{"compound": "HfTiS2Se2", "space_group": "P2/m", "method": "r2SCAN+D3(BJ)", "ρ_calc [g/cc]": 5.604, "average nearest-neighbour interatomic distance [Å]": 2.498, "a [Å]": 5.977, "b lattice parameter [Å]": 3.585, "c lattice constant [Å]": 6.204, "β (conventional cell) [deg]": 91.35}
{"compound": "tetragonal V4Ti3Hf5Zr4", "space_group": "No. 107", "method": "PET-OMat-S (machine-learned potential)", "remark": "without LO-TO splitting", "highest optical phonon frequency at Γ [cm^-1]": 203}
{"compound": "tetragonal CdPt2Fe", "space_group": "No. 123", "method": "GGA-PBEsol", "magnetocrystalline anisotropy energy density (positive for an easy axis) [MJ/m³]": -4.448, "orbital part of the moment on the most strongly magnetic element [Bohr magnetons]": 0.063, "VRH Poisson's ratio": 0.334, "speed of sound (longitudinal, polycrystalline) [km s⁻¹]": 4.331, "polycrystalline transverse sound velocity [km s⁻¹]": 2.164, "elastic Debye temperature θD [K]": 292.6}
{"compound": "trigonal Al2B2N3As", "space_group": "No. 156", "method": "r2SCAN+rVV10", "ΔHf [eV per atom]": -0.40}